DFT results

Formula  Symmetry  Case  Theory  Remark  Result  expt.
Hf2VSe6  -  sheet, +1% biaxial strain in its plane  PBE  -  DOS within ~0.2 eV of E_F 0.546 states/eV per atom; spin polarization near the Fermi level 84.62 %; highest spin magnetic moment among all atomic sites 1.254 μ_B; elastic strain energy 1.726 meV/atom; average in-plane stress σ_2D (+ tensile, − compressive) 0.707 N/m  -
GaB2N2Sb  Cm  at 4 GPa  LDA+SOC  -  computed energy band gap 0.0 eV  -
cubic niobium mononitride  -  -  PBE+SOC  -  DOS within ~0.2 eV of E_F 0.503 states/eV per atom  -
B1 potassium fluoride  -  -1% uniaxial deformation along [001]  GW (G0W0 from LDA)  -  computed energy band gap 10.2 eV  unstrained KF (rocksalt, Fm-3m): band gap 10.7 eV
InAuSr4N2  Amm2  +1.2% uniaxial deformation along [100]  PBE  -  computed energy band gap 0.0 eV  -
SnGeSe4  -  sheet  WC  -  conduction band minimum below the vacuum level 5.6 eV  -
Fe7Mn6Mo4C5  Cm  -  PBE  -  formation energy per atom 0.0 eV per atom  -
B2NP  P3m1  -  MACE-MPA-0 (machine-learned potential)  -  cell volume per atom 9 Å³ per atom  -
cryolite-type ScNa3Cl6  -  -  r2SCAN+D3(BJ)  -  average ε_∞ 2.725  -
VMoN2  R-3m  -  MACE-MPA-0 (machine-learned potential)  -  cell volume per atom 9 Å³ per atom  -
AlCrO2Cl2  Pmm2  +3% strain along [010], no Poisson relaxation  PBE  -  computed energy band gap 1.2 eV  -
Bi2SbAsSe3Te3  -  sheet, -2% biaxial strain in its plane  PBEsol  doubtful  ionization potential 5.3 eV  -